DFT results

According to MACE-MPA-0 (machine-learned potential), a neutral tellurium vacancy defect (VTe) (5-fold site) in CeTe2 (P4/nmm) (24-atom cell, Ce-rich) has an energy of formation of 1.0 eV.

At the GGA-PBEsol level, a neutral nickel vacancy defect (VNi) in MnFe4Co2Ni (I4/mmm) (32-atom cell, from the pure elements) shows an energy of formation of 1.6 eV.

At the BEEF-vdW level, a neutral gold-on-zinc antisite defect (AuZn) (site 3 of 3) in Ba2PdAu3Zn4 (P-4m2) (30-atom cell, from the pure elements) (remark: doubtful: it includes the strain energy of another functional's geometry) shows an energy of formation of 0.2 eV.

At the MACE-MPA-0+D3(BJ) (machine-learned potential) level, a neutral O interstitial in In8Te3Se4S (Pm) (32-atom cell, from the pure elements) shows an energy of formation of -2.0 eV.

At the PET-OMat-S (machine-learned potential) level, a neutral Ru vacancy in Y4RuIr (C2/c) (24-atom cell, from the pure elements) shows an energy of formation of 1.6 eV.

According to optPBE-vdW, a neutral Zr vacancy (next to 6 N) in Zr4NbCN4 (R-3m) (30-atom cell, from the pure elements) (remark: doubtful: it includes the strain energy of another functional's geometry) has an energy of formation of 2.8 eV.

According to MACE-MPA-0 (machine-learned potential), a neutral oxygen vacancy defect (VO) in Sc8C3O (R-3m) (48-atom cell, from the pure elements) has an energy of formation of 6.8 eV.

According to r2SCAN-L, a neutral nickel vacancy defect (VNi) (site 4 of 4) in Hf2Ni9Al (P4/mmm) (48-atom cell, from the pure elements) (remark: doubtful: it includes the strain energy of another functional's geometry) has an energy of formation of 1.6 eV.